Simulation summary

Compound	Case	Functional	Remark	Result
free-standing (112) slab of tetragonal (P42/nmc) ZrO2 with 8 cation layers	Miller indices referred to a 3.6 × 3.6 × 5.2 Å cell, 3 NH3 adsorbed per 37 Å² surface cell on each side	r2SCAN+rVV10	not checked against measurements; it may have no barrier to the lower form; only metastable	average bond length of surface NH2 bonded to 1 metal atom 2.15 Å; average q_Bader of surface NH2 bound to 1 cation -0.65 e; average charge from Bader analysis for surface NH3 not attached to any cation -0.02 e; average bond length of surface NH3 bonded to 1 metal atom 2.35 Å; average q_Bader of surface NH3 bound to 1 cation 0.04 e; avg. bond length of surface O (CN = 3) 2.13 Å
free-standing (101) slab of tetragonal (P42/nmc) Hf0.5Zr0.5O2 with 5 cation layers	indices in the a, b, c = 3.6, 3.6, 5.2 Å setting, Hf/Zr alternating plane by plane, after adsorption of 3 NH3 per side per 45 Å² cell	r2SCAN+rVV10	not checked against measurements; it may have no barrier to the lower form; some molecules are loosely bound and turn easily; sensitive to the arrangement of H; only metastable	average bond length of NH2 bonded to 1 cation on the surface with the lower vacuum level 2.19 Å; average Bader charge q(NH2) at sites with 1 nearest-neighbour cation on the face of lower vacuum level -0.64 e; average bond length of NH3 bonded to 1 cation on the surface with the lower vacuum level 2.41 Å; average Bader charge q(NH3) at sites with 1 nearest-neighbour cation on the face of lower vacuum level 0.04 e; average bond length d_avg of O coordinated to 2 metal atoms at the surface with lower E_vac 2.01 Å; Bader charge averaged over O sites bound to 2 cations on the face of lower vacuum level -1.29 e